Calculated properties

The (111) face of L12 Ag$_3$In (4.8 Å thick film) was studied in DFT (LDA) (remark: doubtful), where its work function equals 4.65 eV.
Within DFT-PBEsol, ordered Hf$_{0.5}$Ti$_{0.5}$O$_2$ in C2/m is found to have a smallest interatomic separation of 1.877 angstrom.
V$_2$MnCo in P4/mmm was studied in vdW-DF-cx, where its D(E) averaged from about 0.2 eV below to about 0.2 eV above E$_F$ equals 0.898 states/eV per atom, its ⟨v$_F$⟩ equals 2.504 10⁵ m/s, its spin polarization near the Fermi level equals 35.88 % and its max. atomic spin moment m$_s$ equals 1.036 μB.
Within DFT-PBE, Sc substituting for Nb in Nb2WMo in P2/m (25% Sc) is found to have a D(E) averaged from about 0.4 eV below to about 0.4 eV above E$_F$ of 0.955 states/eV per atom.